Crystal; System; Method; Remark; Result
reaction Zr(CH3)* → Zr* + CH3* on Si-terminated ZrSi2(021) (axes c < a < b); -; optB88-vdW//rev-vdW-DF2; "the same calculation in rev-vdW-DF2 missed its lab check; an earlier saddle may be higher"; activation barrier relative to the adsorbed reactant 0.21 eV
reaction Mo((CH3)3CN)2(N(CH3)2)2* → Mo(CH3C(CH2)(CH3)N)((CH3)3CN)(N(CH3)2)2* + H* on Mo(110) precovered with 9.1 H per nm²; 1.75 nm² cell; optB88-vdW//rev-vdW-DF2; the same calculation in rev-vdW-DF2 missed its lab check on clean surfaces' barriers; "activation barrier relative to the adsorbed reactant 1.02 eV; saddle-point energy with respect to the gaseous reactant -3.18 eV; change in apparent activation energy relative to the clean surface, both measured from the gas phase 0.64 eV"
reaction Ti(N(CH3)2)Cl* → Ti(N(CH3)2)* + Cl* on Al-terminated γ-TiAl(110); -; RPBE//rev-vdW-DF2; "may include the slab's own magnetism; the top lies below the separated reactants or products"; activation barrier relative to the adsorbed reactant 0.99 eV
RhH(PF3)* dissociation to Rh(PF3)* + H* at the (111) surface of rhodium; -; optB88-vdW//rev-vdW-DF2; "the same calculation in rev-vdW-DF2 missed its lab check; a ligand is bound by another atom than usual"; activation barrier relative to the adsorbed reactant 0.22 eV
reaction Ru(PhEt)* → Ru* + PhEt* on Ru(10-11); PhEt: ethylbenzene; RPBE//rev-vdW-DF2; "close to its periodic image, so may depend on the cell's size; DFT didn't follow the whole path"; activation barrier relative to the adsorbed reactant 1.69 eV
reaction Ir(EtCp)* → Ir* + (EtCp)* on Ir(211); -; RPBE//rev-vdW-DF2; "the saddle has no imaginary mode on a rigid slab; the barrier may be too low, as DFT didn't follow the whole path; a much lower path may exist"; activation barrier relative to the adsorbed reactant 1.46 eV
surface reaction Mo(HF)(NH)F(ads) → Mo(NH)F(ads) + HF(ads) on Mo/N-terminated β-Mo2N(001); -; r²SCAN+rVV10//rev-vdW-DF2; the same calculation in rev-vdW-DF2 missed its lab check; activation barrier relative to the adsorbed reactant 0.39 eV
Al–ligand bond cleavage in Al(N(CH3)3)* to give Al* + N(CH3)3* on W(110); -; optB88-vdW//rev-vdW-DF2; "the same calculation in rev-vdW-DF2 missed its lab check; the barrier may be too low, as DFT didn't follow the whole path"; activation barrier relative to the adsorbed reactant 0.98 eV